Calculations on SbSe₂ [#12] with HSE06+D3 yield a mean interlayer distance of 5.299 Å.

With DFT-LDA, we obtain for a Sn dopant on a Ga site (SnGa) in Sr₂CuGaO₃S [#129] (25% Sn-doped) (remark: doubtful) a net spin magnetisation per cell of 0.200 μ_B and a maximum site-projected spin moment of 0.058 μ_B.

Calculations on the (100) surface of LaYBi [P4/nmm] (9.2 Å film) with r2SCAN meta-GGA yield a density of states within about 0.2 eV of the Fermi energy of 1.243 states/eV per atom.

Calculations on a neutral Nb-on-Ta antisite (3-fold site) in TaNbC2 [P31m] (36-atom cell, from the pure elements) with r2SCAN meta-GGA yield an energy of formation of -0.11 eV.

With WC, we obtain for a P dopant on a Te site (PTe) (site 2 of 3) in scandium telluride (Sc₅Te₈) [#12] (1 out of 16) (remark: doubtful: it includes the strain energy of another functional's geometry) a substitution energy of 1.60 eV.

Calculations on the (100) surface of Zr2MoGe2 [P4/mbm] (10.2 Å film) with HISS+SOC (remark: doubtful: it includes the strain energy of another functional's geometry) yield an E_surf of 2.66 J/m².

Calculations on Zr3Te [P4/mmm] with HISS yield a density of states within about 0.2 eV of the Fermi energy of 0.609 states/eV per atom and an average vF of 4.674 10⁵ m/s.

With DFT (PBEsol), we obtain for a (101̄0)-oriented surface of calcium iridium indium germanide (Ca₃IrIn₃Ge₂) [#189] (6.3 Å slab) an E_surf of 1.01 J/m².

Calculations on barium gold nickel fluoride (BaAuNiF₆) [#5] with HSE06 hybrid DFT yield a calculated band gap of 2.97 eV.

Calculations on a Mo dopant on an Al site (MoAl) in rhombohedral lanthanum aluminate [#167] (1 out of 8) with r2SCAN meta-GGA (remark: doubtful) yield a maximum site-projected spin moment of 1.726 μ_B.

With HSE06 hybrid DFT, we obtain for a (010)-oriented surface of orthorhombic MnNiGe [#62] (7.3 Å slab) a net spin moment of 1.45 μ_B/atom.

Calculations on Al5B20C2N23 [P1] (far pair) with r2SCAN meta-GGA (remark: doubtful: the moment doesn't fit the electron count, so bands are partly filled on this k-mesh) yield a calculated largest eigenvalue gap in the neighborhood of the Fermi level of 3.039 eV and a calculated E_LUMO − E_HOMO of 0.000 eV.

With HSE06 hybrid DFT, we obtain for a neutral B-on-Si antisite (BSi) in T2-Ta₅B₂Si (32 atoms/cell) a density of states within about 0.4 eV of the Fermi energy of 0.294 states/eV per atom.

Calculations on intermetallic Au₅CuBi₄ [#79] with HSE06 hybrid DFT yield a calculated band gap of 0.00 eV.

With r2SCAN meta-GGA, we obtain for intermetallic V₂MoMn [#123] a density of states within about 0.4 eV of the Fermi energy of 0.583 states/eV per atom.

Calculations on a (010)-oriented surface of Ba₂HgO₂Br₂ [#12] (4.2 Å slab) with DFT (PBEsol) yield a CBM depth below vacuum of 2.39 eV.